Simulation summary

1. Mn1 Sn1 (P6/mmm, No. 191): r²SCAN DOS(EF) 0.41 per eV per atom
2. Al4 Pd4 Pt5 (I4/m, No. 87): r²SCAN DOS(EF) 0.35 per eV per atom
3. Cs1 H5 O12 P3 Re1 (P1̄, No. 2): HSE highest Re on-site moment magnitude within atom-centered spheres 0.79 μ_B
4. Ag2CdGeTe2Se2 (Fmm2): HSE calculated minimum direct energy gap 0.48 eV, calculated SOC-corrected band gap 0.38 eV, calculated lowest direct bandgap including spin-orbit interaction 0.38 eV
5. Mg7Ni2Cu2 (C2/m): r²SCAN electric field gradient Vzz at Ni 0.78 ×10²¹ V/m², EFG asymmetry parameter η at the Ni site 0.03, magnitude of e²qQ/h at the Ni site 3.05 MHz, Ni NQR frequency ν_NQR (highest line) 1.52 MHz, electric field gradient Vzz at Cu -2.23 ×10²¹ V/m², EFG asymmetry parameter η at the Cu site 0.68
6. La5V3O7Se6 (Pmmn): HSE effective density of states in the valence band at 300 K 2.1e+20 cm^-3
7. Ga6 Sn1 (P4/nbm, No. 125): r²SCAN imaginary part of the interband dielectric function at 0.5 eV 220, imaginary part of the interband dielectric function at 0.75 eV 160, imaginary part of the interband dielectric function at 1 eV 151, imaginary part of the interband dielectric function at 1.25 eV 99, imaginary part of the interband dielectric function at 1.5 eV 66, imaginary part of the interband dielectric function at 2 eV 31
8. Na3Bi3PaSe8 (R-3m): r²SCAN+rVV10 conduction-band density-of-states effective mass 0.52 m_e, effective density of states for electrons at T = 300 K 9.5e+18 cm^-3, energy of the next same-spin conduction band above the lowest conduction band 0.14 eV, hole mass 46 m_e, density of states effective mass of holes 14 m_e, effective density of states in the valence band at 300 K 1.3e+21 cm^-3
9. Ge1 Pr1 Sc1 (I4/mmm, No. 139): r²SCAN ε1 at 633 nm 4.2, Im(ε) at 633 nm 19
10. Sc2MnGa5 (I4/mmm): r²SCAN bulk modulus 86 GPa
11. Au3 Nb1 Zr4 (P4/mmm, No. 123): r²SCAN free-carrier plasma energy without interband screening 3.66 eV, smallest eigenvalue of the unscreened plasma frequency tensor 2.69 eV, lowest volume plasmon energy Ep 13.60 eV, localised surface plasmon Q factor (−ε1/ε2) for 633 nm light 0.41, opaque-surface solar absorptance α_sol 38 %, luminous transmittance T_lum for a 10 nm thin film 32 %
12. Co9 Mn2 Sc1 (R3̄m, No. 166): r²SCAN net magnetization 1.91 Bohr magnetons per atom